trigonal Hf₂(CN₂)N₂ [No. 164] was studied in the study of doping limits (r²SCAN, against HSE06's band edges), where its n-type pinning energy below the CBM equals 0.56 eV, its p-type Fermi level limit above Ev equals 0.70 eV and its max(n-type doping limit below CBM, p-type doping limit above VBM) equals 0.70 eV.
La3NdGa4O12 [Pm] was studied in the study of doping limits (r²SCAN, against HSE06's band edges), where its n-type pinning energy below the CBM equals 1.13 eV and its p-type Fermi level limit above Ev equals 1.18 eV.
lanthanum hafnate pyrochlore was studied in the study of doping limits (r²SCAN, against HSE06's band edges), where its n-type pinning energy below the CBM equals 0.81 eV and its p-type Fermi level limit above Ev equals 1.17 eV.
monoclinic PrSbO₄ [No. 14] was studied in the study of doping limits (r²SCAN, against HSE06's band edges), where its n-type pinning energy below the CBM equals -0.31 eV.
Within the study of doping limits (r²SCAN+rVV10, against HSE06's band edges), alpha-GeSe [Pnma] is found to have an n-type pinning energy below the CBM of 0.46 eV.
CsSm5Te8 [C2/m] was studied in the study of doping limits (r²SCAN+rVV10, against HSE06's band edges), where its n-type pinning energy below the CBM equals -0.67 eV and its p-type Fermi level limit above Ev equals 0.06 eV.
Within the study of doping limits (r²SCAN, against HSE06's band edges), monoclinic La₂Ti₂SiO₉ [No. 14] is found to have an n-type pinning energy below the CBM of 0.21 eV and a p-type Fermi level limit above Ev of 1.54 eV.
orthorhombic BiInO₄ [No. 65] was studied in the study of doping limits (r²SCAN, against HSE06's band edges), where its n-type pinning energy below the CBM equals -1.86 eV and its p-type Fermi level limit above Ev equals 1.58 eV.
Within the study of doping limits (r²SCAN, against HSE06's band edges), orthorhombic Sr₂ScGaO₅ [No. 46] is found to have an n-type pinning energy below the CBM of 0.71 eV and a p-type Fermi level limit above Ev of 0.59 eV.
Within the study of doping limits (r²SCAN, against HSE06's band edges), CaIn2GeN4 [I-42m] is found to have an n-type pinning energy below the CBM of -1.25 eV, a p-type Fermi level limit above Ev of 1.78 eV and a max(n-type doping limit below CBM, p-type doping limit above VBM) of 1.78 eV.
tetragonal ZrOTe [No. 129] was studied in the study of doping limits (r²SCAN+rVV10, against HSE06's band edges), where its n-type pinning energy below the CBM equals -0.41 eV and its p-type Fermi level limit above Ev equals -0.45 eV.
LiGaSe2 [I-42d] was studied in the study of doping limits (r²SCAN+rVV10, against HSE06's band edges), where its n-type pinning energy below the CBM equals 0.64 eV, its p-type Fermi level limit above Ev equals 0.30 eV and its max(n-type doping limit below CBM, p-type doping limit above VBM) equals 0.64 eV.
Within the study of doping limits (r²SCAN+rVV10, against HSE06's band edges), monoclinic antimony selenide [No. 14] is found to have an n-type pinning energy below the CBM of 0.11 eV and a p-type Fermi level limit above Ev of 0.26 eV.
tetragonal Tb₂Ti₂O₅S₂ [No. 139] was studied in the study of doping limits (r²SCAN, against HSE06's band edges), where its n-type pinning energy below the CBM equals -0.80 eV, its p-type Fermi level limit above Ev equals 0.43 eV and its min(n-type doping limit below CBM, p-type doping limit above VBM) equals -0.80 eV.
monoclinic Cu₂Al₂TeS₃ [No. 5] was studied in the study of doping limits (r²SCAN+rVV10, against HSE06's band edges), where its n-type pinning energy below the CBM equals 1.06 eV, its p-type Fermi level limit above Ev equals 0.23 eV and its min(n-type doping limit below CBM, p-type doping limit above VBM) equals 0.23 eV.
Within the study of doping limits (r²SCAN+rVV10, against HSE06's band edges), rhombohedral In₇Te₁₀ [No. 155] is found to have an n-type pinning energy below the CBM of 0.24 eV.
orthorhombic CdZn₃Se₄ [No. 31] was studied in the study of doping limits (r²SCAN+rVV10, against HSE06's band edges), where its n-type pinning energy below the CBM equals -0.176 eV and its p-type Fermi level limit above Ev equals -0.48 eV.
tetragonal tristrontium aluminate [No. 139] was studied in the study of doping limits (r²SCAN, against HSE06's band edges), where its n-type pinning energy below the CBM equals 0.62 eV and its p-type Fermi level limit above Ev equals 0.41 eV.
triclinic silver tungstate [No. 2] was studied in the study of doping limits (r²SCAN, against HSE06's band edges), where its n-type pinning energy below the CBM equals 1.20 eV, its p-type Fermi level limit above Ev equals 0.99 eV and its min(n-type doping limit below CBM, p-type doping limit above VBM) equals 0.99 eV.
SnGeSe2 [Pmc21] was studied in the study of doping limits (r²SCAN+rVV10, against HSE06's band edges), where its n-type pinning energy below the CBM equals 0.35 eV and its p-type Fermi level limit above Ev equals -0.17 eV.
orthorhombic Mo₂O₄(P₂O₇) [No. 62] was studied in the study of doping limits (r²SCAN, against HSE06's band edges), where its n-type pinning energy below the CBM equals -0.09 eV and its p-type Fermi level limit above Ev equals 1.78 eV.
Within the study of doping limits (r²SCAN, against HSE06's band edges), cubic Ca₆SnO₈ [No. 225] is found to have an n-type pinning energy below the CBM of 0.56 eV and a p-type Fermi level limit above Ev of 1.90 eV.
monoclinic PdV₂O₆ [No. 15] was studied in the study of doping limits (r²SCAN, against HSE06's band edges), where its n-type pinning energy below the CBM equals -0.22 eV, its p-type Fermi level limit above Ev equals 0.31 eV and its min(n-type doping limit below CBM, p-type doping limit above VBM) equals -0.22 eV.
Within the study of doping limits (r²SCAN, against HSE06's band edges), Be2C [Fm-3m] is found to have an n-type pinning energy below the CBM of 0.36 eV and a p-type Fermi level limit above Ev of -0.74 eV.
Within the study of doping limits (r²SCAN, against HSE06's band edges), BaCdAsF [P4/nmm] is found to have an n-type pinning energy below the CBM of 0.43 eV, a p-type Fermi level limit above Ev of -0.60 eV and a min(n-type doping limit below CBM, p-type doping limit above VBM) of -0.60 eV.
Within the study of doping limits (r²SCAN, against HSE06's band edges), epsilon-silver vanadium oxide is found to have an n-type pinning energy below the CBM of -0.42 eV, a p-type Fermi level limit above Ev of 0.94 eV and a min(n-type doping limit below CBM, p-type doping limit above VBM) of -0.42 eV.
monoclinic Cu₂CdSnTeSe₃ [No. 8] was studied in the study of doping limits (r²SCAN+rVV10, against HSE06's band edges), where its n-type pinning energy below the CBM equals 0.10 eV and its p-type Fermi level limit above Ev equals 0.02 eV.
orthorhombic Mg₄Te₃Se [No. 31] was studied in the study of doping limits (r²SCAN+rVV10, against HSE06's band edges), where its n-type pinning energy below the CBM equals -0.17 eV.
CuZn3InS5 [P1] was studied in the study of doping limits (r²SCAN+rVV10, against HSE06's band edges), where its n-type pinning energy below the CBM equals 0.75 eV, its p-type Fermi level limit above Ev equals 0.49 eV and its max(n-type doping limit below CBM, p-type doping limit above VBM) equals 0.75 eV.
Within the study of doping limits (r²SCAN, against HSE06's band edges), monoclinic ScB₃O₆ [No. 5] is found to have an n-type pinning energy below the CBM of 0.56 eV and a p-type Fermi level limit above Ev of 0.76 eV.
Within the study of doping limits (r²SCAN, against HSE06's band edges), tetragonal Al₂CS [No. 122] is found to have an n-type pinning energy below the CBM of -0.78 eV, a p-type Fermi level limit above Ev of 1.16 eV and a min(n-type doping limit below CBM, p-type doping limit above VBM) of -0.78 eV.
orthorhombic Tl₂Cu₂SnTe₄ [No. 42] was studied in the study of doping limits (r²SCAN, against HSE06's band edges), where its n-type pinning energy below the CBM equals 0.22 eV and its p-type Fermi level limit above Ev equals 0.37 eV.